{"formula": "ZnTe", "case": "P–H defect pair (P_Te–H_i), in its lowest form at each charge", "xc": "DD-r2SCAN", "remark": "the pair may not be bound; not checked against measurements", "ΔV_rel (q = -2, EF = EV) [Å^3]": -12.8, "ΔV_rel (q = -2, EF = EC) [Å^3]": -46.6, "lower bound over defect orientations of the formation energy change per unit tensile biaxial strain in the (001) plane, charge -2, Fermi level at VBM [meV/%]": 21, "biaxial strain coefficient of the defect formation energy ((001) plane, tensile positive), highest value over all orientations, charge state -2, Fermi energy at the valence-band edge [meV/%]": 50, "strain sensitivity of the defect formation energy under [110] uniaxial tensile stress, signed minimum over orientations (q = -2, Fermi level at VBM) [meV/%]": 6, "formation energy change per unit tensile strain under [110] uniaxial stress, highest value over orientations, q = -2, EF at the valence band maximum [meV/%]": 31}
{"formula": "Rh", "sg": "Fm-3m", "case": "C–vacancy defect pair (C_i–Vac_Rh)", "xc": "DFT (r2SCAN)", "point-defect relaxation volume from a 216-site supercell calculation [Å^3]": 2.3, "separation between the defect atom and its nearest Rh neighbour [Å]": 1.96, "distance from the C defect atom to the center of the vacant site [Å]": 1.86, "QTAIM charge of the C defect atom [e]": -0.52}
{"formula": "alpha-BeO", "case": "F–F defect pair (F_O–F_O), in its lowest form at each charge", "xc": "DFT (r2SCAN)", "remark": "the pair may not be bound; not checked against measurements", "ΔV_rel (q = +2, EF = EV) [Å^3]": 5.3, "ΔV_rel (q = +2, EF = EC) [Å^3]": 21.1, "biaxial strain coefficient of the formation energy ((001) plane, tensile strain positive) in charge state +2, Fermi energy at the valence-band maximum [meV/%]": -7, "strain sensitivity of the defect formation energy under [100] uniaxial tensile stress, signed minimum over orientations (q = +2, Fermi level at VBM) [meV/%]": -4, "formation energy change per unit tensile strain under [100] uniaxial stress, highest value over orientations, q = +2, EF at the valence band maximum [meV/%]": 0}
{"formula": "baddeleyite (ZrO2)", "case": "interstitial Sb (Sb_i), in the lowest form on its migration path", "xc": "hybrid DFT (HSE06)", "remark": "a rival form or path lies close; not checked against measurements", "ΔV_rel (q = -1, EF = EV) [Å^3]": 20.5, "ΔV_rel (q = -1, EF = EC) [Å^3]": 21.1}
{"formula": "AlN", "case": "Mg–S defect pair (Mg_Al–S_N), in its lowest form at each charge", "xc": "hybrid DFT (HSE06)", "remark": "not checked against measurements", "ΔV_rel (q = +1, EF = EV) [Å^3]": 16.3, "ΔV_rel (q = +1, EF = EC) [Å^3]": 23.3, "biaxial strain coefficient of the formation energy ((001) plane, tensile strain positive) in charge state +1, Fermi energy at the valence-band maximum [meV/%]": -291, "strain sensitivity of the defect formation energy under [100] uniaxial tensile stress, signed minimum over orientations (q = +1, Fermi level at VBM) [meV/%]": -116, "formation energy change per unit tensile strain under [100] uniaxial stress, highest value over orientations, q = +1, EF at the valence band maximum [meV/%]": -97}
{"formula": "Ag", "sg": "Fm-3m", "case": "In on Ag's site next to a vacancy of Ag, in the lowest form on its migration path", "xc": "RPBE", "remark": "a rival form or path lies close; the same calculation in PBEsol missed its lab check", "defect relaxation volume [Å^3]": -0.6}
{"formula": "4H-SiC", "sg": "P63mc", "case": "Be on Si's site next to Sc on Si's site, in its lowest form at each charge", "xc": "hybrid DFT (HSE06)", "remark": "not checked against measurements", "ΔV_rel (q = -2, EF = EV) [Å^3]": 7.8, "ΔV_rel (q = -2, EF = EC) [Å^3]": 7.1, "biaxial strain coefficient of the formation energy ((001) plane, tensile strain positive) in charge state -2, Fermi energy at the valence-band maximum [meV/%]": -239, "strain sensitivity of the defect formation energy under [100] uniaxial tensile stress, signed minimum over orientations (q = -2, Fermi level at VBM) [meV/%]": -95, "formation energy change per unit tensile strain under [100] uniaxial stress, highest value over orientations, q = -2, EF at the valence band maximum [meV/%]": -93}
{"formula": "θ-Al2O3", "sg": "C2/m", "case": "F–F defect pair (F_O–F_O), in its lowest form at each charge", "xc": "DD-r2SCAN", "remark": "not checked against measurements", "Ω_rel at q = 0 [Å^3]": 5.8, "slope of the defect formation energy versus biaxial strain in the (001) plane (tensile positive) for charge state 0 [meV/%]": -119, "dE_f/dε (uniaxial stress ∥ [100], tensile ε > 0, q = 0) [meV/%]": -25}
{"formula": "β-Ga2O3", "sg": "C2/m", "case": "N on O's site next to S on O's site, in its lowest form at each charge", "xc": "hybrid DFT (HSE06)", "remark": "not checked against measurements", "ΔV_rel (q = +1, EF = EV) [Å^3]": 12.5, "ΔV_rel (q = +1, EF = EC) [Å^3]": 19.9, "biaxial strain coefficient of the formation energy ((001) plane, tensile strain positive) in charge state +1, Fermi energy at the valence-band maximum [meV/%]": -323, "∂E_form/∂ε for [100] uniaxial loading with free lateral relaxation, tensile strain positive, charge +1, Fermi energy at the VBM [meV/%]": -109}
{"formula": "β-Si3N4", "case": "Hf–Si defect pair (Hf_Si–Si_N), in its lowest form at each charge", "xc": "hybrid DFT (HSE06)", "remark": "not checked against measurements", "Ω_rel at q = 0 [Å^3]": 14.1}
{"formula": "Ta4N5", "sg": "I4/m", "case": "interstitial H (H_i), most stable site, H next to 1 N", "xc": "DFT (r2SCAN)", "remark": "rough, from a coarse k-mesh", "defect relaxation volume [Å^3]": 3.0}
{"formula": "Si", "case": "Se–Ni defect pair (Se_Si–Ni_i), in its lowest form at each charge", "xc": "hybrid DFT (HSE06)", "ΔV_rel (q = +2, EF = EV) [Å^3]": 10.8, "ΔV_rel (q = +2, EF = EC) [Å^3]": 5.1, "lower bound over defect orientations of the formation energy change per unit tensile biaxial strain in the (001) plane, charge +2, Fermi level at VBM [meV/%]": -94, "biaxial strain coefficient of the defect formation energy ((001) plane, tensile positive), highest value over all orientations, charge state +2, Fermi energy at the valence-band edge [meV/%]": -62, "strain sensitivity of the defect formation energy under [110] uniaxial tensile stress, signed minimum over orientations (q = +2, Fermi level at VBM) [meV/%]": -53, "formation energy change per unit tensile strain under [110] uniaxial stress, highest value over orientations, q = +2, EF at the valence band maximum [meV/%]": -21}
{"formula": "C", "sg": "Fd-3m", "case": "Al–Sn defect pair (Al_C–Sn_C), in its lowest form at each charge", "xc": "hybrid DFT (HSE06)", "ΔV_rel (q = +1, EF = EV) [Å^3]": 22.0, "ΔV_rel (q = +1, EF = EC) [Å^3]": 22.9, "biaxial strain coefficient of the formation energy ((001) plane, tensile strain positive) in charge state +1, Fermi energy at the valence-band maximum [meV/%]": -1139, "strain sensitivity of the defect formation energy under [110] uniaxial tensile stress, signed minimum over orientations (q = +1, Fermi level at VBM) [meV/%]": -711, "formation energy change per unit tensile strain under [110] uniaxial stress, highest value over orientations, q = +1, EF at the valence band maximum [meV/%]": -416}
{"formula": "cubic BAs", "sg": "F-43m", "case": "As on B's site next to C on As's site, in its lowest form at each charge", "xc": "DFT (r2SCAN)", "remark": "not checked against measurements", "ΔV_rel (q = -1, EF = EV) [Å^3]": 1.2, "ΔV_rel (q = -1, EF = EC) [Å^3]": 2.4, "biaxial strain coefficient of the formation energy ((001) plane, tensile strain positive) in charge state -1, Fermi energy at the valence-band maximum [meV/%]": -17, "strain sensitivity of the defect formation energy under [110] uniaxial tensile stress, signed minimum over orientations (q = -1, Fermi level at VBM) [meV/%]": -64, "formation energy change per unit tensile strain under [110] uniaxial stress, highest value over orientations, q = -1, EF at the valence band maximum [meV/%]": 48}
{"formula": "GaSb", "case": "vacancy–H defect pair (Vac_Ga–H_i), in its lowest form at each charge", "xc": "DD-r2SCAN", "remark": "not checked against measurements", "ΔV_rel (q = -2, EF = EV) [Å^3]": -11.4, "ΔV_rel (q = -2, EF = EC) [Å^3]": -57.8, "biaxial strain coefficient of the formation energy ((001) plane, tensile strain positive) in charge state -2, Fermi energy at the valence-band maximum [meV/%]": 45, "strain sensitivity of the defect formation energy under [110] uniaxial tensile stress, signed minimum over orientations (q = -2, Fermi level at VBM) [meV/%]": 17, "formation energy change per unit tensile strain under [110] uniaxial stress, highest value over orientations, q = -2, EF at the valence band maximum [meV/%]": 27}
{"formula": "MgO", "sg": "Fm-3m", "case": "Al on Mg's site next to a vacancy of Mg, in its lowest form at each charge", "xc": "DD-r2SCAN", "remark": "not checked against measurements", "ΔV_rel (q = +1, EF = EV) [Å^3]": -1.6, "ΔV_rel (q = +1, EF = EC) [Å^3]": 8.8}
{"formula": "cubic CaF2", "case": "Na–Na defect pair (Na_Ca–Na_Ca), in its lowest form at each charge", "xc": "DFT (r2SCAN)", "remark": "not checked against measurements", "ΔV_rel (q = -1, EF = EV) [Å^3]": 3.4, "ΔV_rel (q = -1, EF = EC) [Å^3]": -7.4}
{"formula": "anatase TiO2", "sg": "I41/amd", "case": "interstitial Ca, in the lowest form on its migration path", "xc": "DFT-PBEsol", "remark": "a rival form or path lies close; not checked against measurements", "ΔV_rel (q = +2, EF = EV) [Å^3]": 15.2, "ΔV_rel (q = +2, EF = EC) [Å^3]": 12.8}
{"formula": "zinc-blende GaP", "sg": "F-43m", "case": "Mg on Ga's site next to O on P's site, in its lowest form at each charge", "xc": "DD-r2SCAN", "remark": "not checked against measurements", "Ω_rel at q = 0 [Å^3]": -13.0, "slope of the defect formation energy versus biaxial strain in the (001) plane (tensile positive) for charge state 0 [meV/%]": 84, "strain derivative of the defect formation energy for uniaxial stress along [110] (tensile strain positive), charge state 0, minimum over defect orientations [meV/%]": 35, "maximum ∂E_form/∂ε over orientations, uniaxial tension along [110] with lateral relaxation, charge state 0 [meV/%]": 48}
{"formula": "TaN", "sg": "P-6m2", "case": "P bound to the N vacancy, P next to 6 Ta and 8 N", "xc": "DFT (r2SCAN)", "remark": "rough, from a coarse k-mesh", "defect relaxation volume [Å^3]": 10.3}
{"formula": "C-type Y2O3", "case": "interstitial Ru (Ru_i), in the lowest form on its migration path", "xc": "hybrid DFT (HSE06)", "remark": "not checked against measurements", "ΔV_rel (q = +2, EF = EV) [Å^3]": 6.6, "ΔV_rel (q = +2, EF = EC) [Å^3]": 15.8}
{"formula": "α-quartz SiO2", "sg": "P3221", "case": "Al on Si's site next to Ga on Si's site, in its lowest form at each charge", "xc": "DD-r2SCAN", "remark": "not checked against measurements", "ΔV_rel (q = -1, EF = EV) [Å^3]": 18.7, "ΔV_rel (q = -1, EF = EC) [Å^3]": -1.9}
{"formula": "wurtzite ZnO", "sg": "P63mc", "case": "Pd on Zn's site, in its lowest form at each charge", "xc": "hybrid DFT (HSE06)", "remark": "not checked against measurements", "ΔV_rel (q = -1, EF = EV) [Å^3]": 6.0, "ΔV_rel (q = -1, EF = EC) [Å^3]": 3.4, "biaxial strain coefficient of the formation energy ((001) plane, tensile strain positive) in charge state -1, Fermi energy at the valence-band maximum [meV/%]": -89, "strain sensitivity of the defect formation energy under [100] uniaxial tensile stress, signed minimum over orientations (q = -1, Fermi level at VBM) [meV/%]": -50, "formation energy change per unit tensile strain under [100] uniaxial stress, highest value over orientations, q = -1, EF at the valence band maximum [meV/%]": -13}
{"formula": "Cu", "sg": "Fm-3m", "case": "C–vacancy defect pair (C_i–Vac_Cu)", "xc": "DFT (r2SCAN)", "point-defect relaxation volume from a 216-site supercell calculation [Å^3]": 3.0, "separation between the defect atom and its nearest Cu neighbour [Å]": 1.89, "distance from the C defect atom to the center of the vacant site [Å]": 1.56, "QTAIM charge of the C defect atom [e]": -0.89}